crystal; system; theory; E_surf [J/m2]; experiment
rock-salt hafnium(IV) carbide; (001) slab, 7.0-Å-thick slab; PBE; 1.8; HfC (phase not stated): mean surface energy 2.13 J/m² (1723 K, multiphase equilibrium)